Calculated properties

Task: estimate the r²SCAN result for an In atom (with a share of the trapped electrons; neighbours O at 2.17, 2.22, 2.28 and 2.42 Å; nearest metal Zn at 2.64 Å; 1.41 Å from the defect) at an O vacancy (charge 0; the missing O was bonded to 2 In and 2 Zn; nearest metals In at 1.4 Å, Zn at 2.0 Å, Zn at 2.0 Å, Zn at 3.3 Å and Ga at 3.3 Å) in amorphous phase of InGaZnO4 (270 K/ps quench) (remark: a learned potential made the glass; the structure isn't a minimum in HSE06; includes a lasting rearrangement of the glass).
Answer: gain of s electrons in the atom's sphere (relative to the same atom without the defect) 0.16

Q: What does transition-state theory on r2SCAN+rVV10 give for the reaction O-H* + Ru(tmm)(CO)3 → O-Ru(CO)3(tmm·H)* (Ru(tmm)(CO)3 = tricarbonyl(trimethylenemethane)ruthenium) at a full inhibitor layer of acetylacetone (enol) (bound by Hacac + OH* → C5H7O2* + H2O; 3.6 per nm²), less one molecule per cell, on amorphous Al2O3 with 7.2 OH per nm² (1.11 nm² cell, gas at 10 Pa) (remark: not checked against measurements; an unconfirmed saddle; one patch of a glass that a learned potential made; the product can fall back, so it assumes a further step that takes 1 s; the slab has a lower form; with estimated vibrations)?
A: The log10 of the net rate per site in s⁻¹, ignoring competing reactions (150 °C) is -19.0, the log10 of the net rate per site in s⁻¹, ignoring competing reactions (250 °C) is -18.1 and the log10 of the net rate per site in s⁻¹, ignoring competing reactions (350 °C) is -17.5.

Task: estimate the r²SCAN result for polar orthorhombic HfO2 (space group 29) with cation-site Cd at 9.38% and compensating O vacancies on 4.69% of the O sublattice (fully relaxed, one Hf29Cd3O61 special quasirandom structure (SQS), single-domain, x_1 along the long axis and x_3 along P, with P referenced to fluorite) (remark: not checked against measurements).
Answer: elastic constant C11 329 GPa, elastic constant C22 362 GPa, elastic constant C33 368 GPa, elastic constant C23 129 GPa, elastic constant C13 118 GPa and elastic constant C12 148 GPa

Q: What does LAK on r2SCAN geometries give for an O atom (bonded to 1 In and 3 Zn; 3.16 Å from the defect) at an O vacancy (charge 0; the missing O was bonded to 1 In and 3 Zn; nearest metals Zn at 1.8 Å, Zn at 1.8 Å, Zn at 1.8 Å, In at 2.2 Å and Zn at 3.1 Å) in amorphous ternary oxide containing indium and zinc in a mole ratio of 1 to 3 (remark: such values missed their lab check; a learned potential made the glass; includes a lasting rearrangement of the glass; the sign means little, as η is near 1)?
A: The quadrupole coupling C_Q of ¹⁷O is -1.26 MHz.

Q: What does rev-vdW-DF2//r2SCAN+rVV10 give for NMe3 adsorbed on amorphous Si2N2O with 1.7 NH2, 3.4 OH and 3.4 NH per nm² (intact molecule, surface coverage 0.85 nm^-2) (remark: not checked against measurements; one small patch, and a learned potential made the glass; the surface is metastable, as it has a lower form)?
A: The adsorption energy (negative if bound) is -0.61 eV.

Q: What does optB88-vdW//rev-vdW-DF2 give for Ir(111) with adsorbed IrHF5 (remark: the same calculation in rev-vdW-DF2 missed its lab check; some starts fell apart, so it may be short-lived)?
A: The formation energy (against Ir(s), HF(g) and H2(g)) is 2.35 eV.

Q: What does r2SCAN on r2SCAN+rVV10 geometries give for a Mo atom (in Cl3MoO; bonded to O and 3 Cl, and to 2 Cu of the surface) of the adsorbed product of the step MoOCl4 → MoOCl3* + Cl* on pristine Cu(111) (adsorption density 1.14 nm⁻²) (remark: may be in another magnetic state; the product may have lower forms)?
A: The Bader charge of Mo (ground state) is 1.72 e, the Bader charge of Mo (with the core hole, counting its charge) is 1.34 e and the adsorbate's gain of Bader electrons with the core hole (which overstates the charge transfer) is 1.13.

Task: estimate the r2SCAN on r2SCAN+rVV10 geometries result for a free-standing (001) film of 6 cation layers cut from polar orthorhombic (Pca21) HfO2 (polar axis c, 1×2 cell, with 2 × (OH⁻ added on the positive face and H⁺ added on the negative face), doped with 1 Al for Hf and 1 F for O per 52 Å² cell, dopants in the middle layers) (remark: not checked against measurements).
Answer: solution energy (taking up corundum and HF and giving off monoclinic HfO2 and H2O) -0.051 eV per Al

Task: estimate the HSE06 on r2SCAN geometries result for an In atom (bonded to 4 O; 3.15 Å from the defect) at interstitial H (charge +1; as a hydroxyl; nearest metals Ga at 2.4 Å, Ga at 2.5 Å, In at 2.5 Å, In at 2.6 Å and Ga at 3.1 Å) in amorphous ternary oxide containing indium and gallium in a mole ratio of 1 to 1 (remark: such values missed their lab check, which had only other elements; a learned potential made the glass).
Answer: quadrupole coupling C_Q of ¹¹⁵In 264 MHz

Task: estimate the HSE result for interstitial C in zinc-blende AlAs (F-43m) (remark: a lower state may be missing; this method missed its lab check).
Answer: transition level above valence band (+1/0) 0.58 eV, transition level below conduction band (+1/0) 1.51 eV, transition level above valence band (0/-1) 1.37 eV, transition level below conduction band (0/-1) 0.72 eV, transition level above valence band (-1/-2) 1.72 eV and transition level below conduction band (-1/-2) 0.37 eV

Q: What does r2SCAN+rVV10 give for a free-standing (10-10) film of 6 cation layers cut from wurtzite (P63mc) ZnO (2×1 cell, with 1 × (O replaced by 2 Cl) on each face per 34 Å² cell) (remark: not checked against measurements)?
A: The spacing between cation layers 1 and 2 (counted from the surface, mean of both faces) is 2.834 Å, the spacing between cation layers 2 and 3 (counted from the surface, mean of both faces) is 2.800 Å and the spacing between cation layers 3 and 4 (counted from the surface, mean of both faces) is 2.801 Å.

Task: estimate the RPBE result for substitutional Sn at the Al site of the Σ5 (310)[001] symmetric tilt grain boundary in CsCl-type RuAl (solute concentration at the boundary of 1 atom/0.84 nm²) (remark: not checked against measurements).
Answer: segregation energy from a substitutional site in bulk RuAl (negative if bound) (most stable site) -0.13 eV